Calculations on a neutral vacancy on the Te sublattice (site 4 of 4) in Mo₂VReTe₈ (space group Imm2) (24-atom supercell, referenced to the pure elements) with SCAN+rVV10 (remark: doubtful: it includes the strain energy of another functional's geometry) yield a defect formation energy of 1.6 eV. With PET-MAD-S 1.6 (machine-learned potential), we obtain for a neutral Se antisite on the P site in Sc₄PSe₂S (space group P2/m) (32-atom supercell, referenced to the pure elements) a defect formation energy of 0.1 eV. Calculations on a neutral Ti antisite on the Zr site (site 2 of 2) in Zr₂Ti₃NbN₆ (space group Pmm2) (48-atom supercell, referenced to the pure elements) with DFT-LDA (remark: doubtful: it includes the strain energy of another functional's geometry) yield a defect formation energy of 0.2 eV. Calculations on a neutral Si vacancy in Mg2Pd3Si (space group R-3m) (24-atom cell, from the pure elements) with DFT (r2SCAN) yield a defect formation energy of 2.4 eV. Calculations on a neutral vacancy on the Ti sublattice (next to 3 N) in Ti₄Si₂CN (space group P-3m1) (32-atom supercell, referenced to the pure elements) with PET-OMat-S (machine-learned potential) yield a defect formation energy of 3.1 eV. With DFT (r2SCAN), we obtain for a neutral Pt self-interstitial in RaPtBiO₆ (space group P312) (27-atom supercell, referenced to the pure elements) a defect formation energy of 2.5 eV. With DFT (PBEsol), we obtain for a neutral vacancy on the Al sublattice (site 3 of 4) in In₃GaAl₄N₈ (space group Cm) (32-atom supercell, referenced to the pure elements) (remark: doubtful: the cell isn't fully relaxed) a defect formation energy of 8.9 eV. Calculations on a neutral vacancy on the Al sublattice (5-fold site) in Ba₂Au₂Al₆Si₃ (space group I4mm) (26-atom supercell, referenced to the pure elements) with DFT (PBEsol) yield a defect formation energy of 1.1 eV. With r2SCAN+SOC, we obtain for a neutral C interstitial in BaPt₂InSn (space group P-1) (30-atom supercell, referenced to the pure elements) (remark: doubtful: it includes the strain energy of another functional's geometry) a defect formation energy of 2.1 eV. With r2SCAN+D3(BJ), we obtain for a neutral Sn interstitial in Sr5Sn3 (space group Fmmm) (32-atom cell, Sn-rich) a defect formation energy of 0.4 eV. Calculations on a neutral O interstitial in LaTl₅S₄ (space group P-1) (30-atom supercell, referenced to the pure elements) with hybrid DFT (HSE06) (remark: doubtful: it includes the strain energy of another functional's geometry) yield a defect formation energy of -0.1 eV. With DFT (r2SCAN), we obtain for a neutral vacancy on the Pb sublattice (site 1 of 4) in Pb₆CdSnS₈ (space group P2/m) (32-atom supercell, referenced to the pure elements) a defect formation energy of 1.2 eV. With DFT-LDA, we obtain for a neutral vacancy on the Se sublattice (next to 2 Mn and 1 Sn) in MnSnSe₄ (space group C2/m) (36-atom supercell, referenced to the pure elements) (remark: doubtful: it includes the strain energy of another functional's geometry) a defect formation energy of 1.2 eV. With SevenNet-l3i5 (machine-learned potential), we obtain for a neutral Cu antisite on the Rh site in YRh₃Cu₂ (space group P6/mmm) (36-atom supercell, referenced to the pure elements) a defect formation energy of 0.1 eV. Calculations on a neutral H interstitial in SrRh₂SiAs (space group I4mm) (25-atom supercell, referenced to the pure elements) with r2SCAN+SOC (remark: doubtful: it includes the strain energy of another functional's geometry) yield a defect formation energy of 0.5 eV. With rev-vdW-DF2, we obtain for a neutral vacancy on the Zn sublattice (site 1 of 2) in Sc₂Zn₃Si (space group Fmmm) (36-atom supercell, referenced to the pure elements) (remark: doubtful: it includes the strain energy of another functional's geometry) a defect formation energy of 1.2 eV. Calculations on a neutral C vacancy (site 3 of 3) in Ti5Nb3C4 (space group Cm) (24-atom cell, from the pure elements) with hybrid DFT (HSE06) (remark: doubtful: it includes the strain energy of another functional's geometry) yield a defect formation energy of 2.9 eV. Calculations on a neutral vacancy on the Hg sublattice (site 2 of 4) in Cd₄Hg₄S₅Te₃ (space group Pm) (32-atom supercell, referenced to the pure elements) with r2SCAN+D4 (remark: doubtful) yield a defect formation energy of 1.4 eV. Calculations on a neutral vacancy on the S sublattice (next to 2 Pt and 1 S) in PtPdS₄ (space group P2₁/c) (24-atom supercell, referenced to the pure elements) with LAK (remark: doubtful: it includes the strain energy of another functional's geometry) yield a defect formation energy of 2.4 eV. With PET-OMat-S (machine-learned potential), we obtain for a neutral vacancy on the Sn sublattice (site 5 of 5) in Sn₅Si₂Ge₇ (space group R3m) (42-atom supercell, referenced to the pure elements) (remark: doubtful: a label or description may not fit the structure that was computed) a defect formation energy of -0.1 eV. With hybrid DFT (HSE06), we obtain for a neutral vacancy on the B sublattice (site 2 of 2) in MgTa₃B₈ (space group P6/mmm) (48-atom supercell, referenced to the pure elements) (remark: doubtful: it includes the strain energy of another functional's geometry) a defect formation energy of 0.0 eV. With DFT (PBEsol), we obtain for a neutral vacancy on the Si sublattice in Ti₃FeAl₃Si₂ (space group P31m) (27-atom supercell, referenced to the pure elements) a defect formation energy of 2.3 eV. Calculations on a neutral Ta antisite on the Pt site (next to 8 Pt and 4 V) in TaVPt₆ (space group P4/mmm) (32-atom supercell, referenced to the pure elements) with MACE-MPA-0 (machine-learned potential) yield a defect formation energy of -0.7 eV. Calculations on a neutral vacancy on the Si sublattice in Ti₅Si (space group R32) (supercell size: 24 atoms, chemical potential limit: Ti-rich) with PET-OMAD-S (machine-learned potential) yield a defect formation energy of 2.0 eV.